Calculations on a surface O atom (bonded to 2 Si, and to Al of the adsorbate; 1.9 Å below the adsorbate-free surface's top heavy atom) beside reacted AlMe3 (split into C2H6Al (on O) and CH3 (on Si)) on dehydrated amorphous SiO2 with strained, exposed Si sites and 1.4 free OH/nm² (adsorption density 0.69 nm⁻²) with r2SCAN ΔSCF on r2SCAN+rVV10 geometries (remark: its lab check passed, but had no case like this; one small patch, and a learned potential made the glass; the surface is metastable, as it has a lower form; other products may be lower) yield an O 1s core-level binding energy (CLBE, from the surface's pre-adsorption vacuum level, aligned to one measured peak) of 538.97 eV, an EB(O 1s) − EB(substrate O 1s) of 0.80 eV, an initial-state O 1s chemical shift referenced to the substrate signal of 1.29 eV and a screening component of the substrate-referenced oxygen 1s binding-energy shift of -0.49 eV.